formula, space group, method, cohesive energy by the RPA [eV per atom], formation energy by the RPA [eV per atom]
Al2 Sb2 Te5, P-3m1, the RPA on formation and cohesion (on r²SCAN's orbitals), 2.78, -0.227